Calculated properties

InGaZnO<sub>4</sub> quenched into the amorphous state at 3 K ps⁻¹, O atom (neighbours Zn at 2.14 Å (which has 4 O), In at 2.28 Å (6 O), In at 2.30 Å (6 O), In at 2.33 Å (6 O), In at 2.42 Å (6 O)), quenched structure 4, no defects, broadening of 1 eV, energy axis shifted so the ZnO peak matches experiment by r²SCAN with half a core hole (remark: such values missed their lab check; a learned potential made the glass) => photon energy at which the O K-edge absorption cross section first reaches 0.25 Mb 531.59 eV, O K-edge absorption centroid position in the 528–548 eV window 537.80 eV, O K-edge XAS peak position (1st of 2 peaks) 533.4 eV, position of the 2nd of 2 oxygen K-edge absorption peaks 540.0 eV
In-Ga-Zn oxide (amorphous, 5:1:3 metal atomic ratio), O atom (neighbours Ga at 1.84 Å (which has 4 O), In at 2.18 Å (6 O), In at 2.20 Å (6 O), Zn at 2.21 Å (4 O)), quenched structure 1, no defects, broadening of 1 eV, energy axis shifted so the ZnO peak matches experiment by r²SCAN with a full core hole (remark: such values missed their lab check; a learned potential made the glass) => photon energy at which the O K-edge absorption cross section first reaches 0.25 Mb 532.42 eV, O K-edge absorption centroid position in the 528–548 eV window 538.31 eV, O K-edge XAS peak position (1st of 2 peaks) 534.5 eV, position of the 2nd of 2 oxygen K-edge absorption peaks 539.5 eV
amorphous indium gallium oxide with an atomic In:Ga ratio of 1:1, O atom (neighbours In at 2.03 Å (which has 6 O), In at 2.07 Å (6 O), In at 2.14 Å (6 O)), quenched structure 3, no defects, broadening of 1 eV, energy axis shifted so the ZnO peak matches experiment by r²SCAN with a full core hole (remark: such values missed their lab check; a learned potential made the glass) => photon energy at which the O K-edge absorption cross section first reaches 0.25 Mb 531.55 eV, O K-edge absorption centroid position in the 528–548 eV window 538.00 eV, O K-edge XAS peak position (1st of 2 peaks) 533.7 eV, position of the 2nd of 2 oxygen K-edge absorption peaks 538.6 eV
amorphous Ga2O3, mean spectrum of 32 random O atoms, defect-free, 1 eV broadening, energy scale calibrated to ZnO's measured peak by r²SCAN with a full core hole (remark: such values missed their lab check; a learned potential made the glass) => photon energy at which the O K-edge absorption cross section first reaches 0.25 Mb 532.84 eV, O K-edge absorption centroid position in the 528–548 eV window 538.95 eV, O K-edge XAS peak position (1st of 2 peaks) 534.5 eV, position of the 2nd of 2 oxygen K-edge absorption peaks 538.5 eV
amorphous In-Ga-Zn oxide (In:Ga:Zn = 4:2:3), O atom (neighbours Ga at 1.94 Å (which has 5 O), Zn at 1.96 Å (4 O), In at 2.21 Å (6 O), In at 2.25 Å (5 O); 2.45 Å from the defect) at an O vacancy (charge 0; the missing O was bonded to 3 In and 1 Zn; nearest metals In at 1.9 Å, In at 2.2 Å, Zn at 2.3 Å, In at 2.3 Å and Zn at 3.2 Å), 1 eV broadening, energy scale calibrated to ZnO's measured peak by LAK with a full core hole on r²SCAN geometries (remark: such values missed their lab check; a learned potential made the glass; it may ionize in a larger cell) => photon energy at which the O K-edge absorption cross section first reaches 0.25 Mb 531.75 eV, O K-edge absorption centroid position in the 528–548 eV window 538.96 eV, O K-edge XAS peak position (1st of 4 peaks) 533.6 eV, position of the 2nd of 4 oxygen K-edge absorption peaks 539.8 eV, energy of the 3rd of 4 absorption maxima at the oxygen K edge 544.2 eV, location of the 4th of 4 maxima in the O K-edge absorption cross-section 546.9 eV
amorphous In-Ga-Zn oxide (In:Ga:Zn = 2:1:2), O atom (of a hydroxyl; neighbours Zn at 2.03 Å (which has 5 O), Zn at 2.10 Å (4 O), In at 2.23 Å (5 O); H at 0.976 Å; 0.98 Å from the defect) at interstitial H (charge +1; as a hydroxyl; nearest metals Zn at 2.5 Å, Zn at 2.6 Å, In at 2.8 Å, Zn at 2.9 Å and Zn at 3.0 Å), 1 eV broadening, energy scale calibrated to ZnO's measured peak by r²SCAN with a full core hole (remark: such values missed their lab check; a learned potential made the glass) => photon energy at which the O K-edge absorption cross section first reaches 0.25 Mb 533.87 eV, O K-edge absorption centroid position in the 528–548 eV window 539.08 eV, O K-edge XAS peak position (1st of 3 peaks) 537.0 eV, position of the 2nd of 3 oxygen K-edge absorption peaks 538.9 eV, energy of the 3rd of 3 absorption maxima at the oxygen K edge 544.5 eV
In-Ga-Zn oxide (amorphous, 10:1:1 metal atomic ratio), mean spectrum of 8 random O atoms, quenched structure 4, no defects, broadening of 1 eV, energy axis shifted so the ZnO peak matches experiment by LAK with a full core hole on r²SCAN geometries (remark: such values missed their lab check; a learned potential made the glass) => photon energy at which the O K-edge absorption cross section first reaches 0.25 Mb 531.18 eV, O K-edge absorption centroid position in the 528–548 eV window 538.35 eV, O K-edge XAS peak position (1st of 2 peaks) 532.9 eV, position of the 2nd of 2 oxygen K-edge absorption peaks 538.1 eV
In-Ga-Zn oxide (amorphous, 3:1:1 metal atomic ratio), O atom (neighbours In at 2.14 Å (which has 6 O), In at 2.18 Å (5 O), In at 2.18 Å (6 O), In at 2.21 Å (5 O)), quenched structure 1, no defects, broadening of 1 eV, energy axis shifted so the ZnO peak matches experiment by LAK with a full core hole on r²SCAN geometries (remark: such values missed their lab check; a learned potential made the glass) => photon energy at which the O K-edge absorption cross section first reaches 0.25 Mb 531.62 eV, O K-edge absorption centroid position in the 528–548 eV window 538.44 eV, O K-edge XAS peak position (1st of 3 peaks) 533.2 eV, position of the 2nd of 3 oxygen K-edge absorption peaks 538.9 eV, energy of the 3rd of 3 absorption maxima at the oxygen K edge 545.8 eV
amorphous In-Ga-Zn oxide (In:Ga:Zn = 1:3:6), O atom (neighbours Ga at 1.84 Å (which has 4 O), Ga at 1.88 Å (4 O), Zn at 1.98 Å (4 O); 3.63 Å from the defect) at an O vacancy (charge 0; the missing O was bonded to 2 Ga and 1 Zn; nearest metals Ga at 1.3 Å, Ga at 1.3 Å, Zn at 3.0 Å, Zn at 3.0 Å and Zn at 3.5 Å), 1 eV broadening, energy scale calibrated to ZnO's measured peak by r²SCAN with half a core hole (remark: such values missed their lab check; a learned potential made the glass; includes a lasting rearrangement of the glass) => photon energy at which the O K-edge absorption cross section first reaches 0.25 Mb 532.68 eV, O K-edge absorption centroid position in the 528–548 eV window 539.16 eV, O K-edge XAS peak position (1st of 2 peaks) 537.4 eV, position of the 2nd of 2 oxygen K-edge absorption peaks 546.0 eV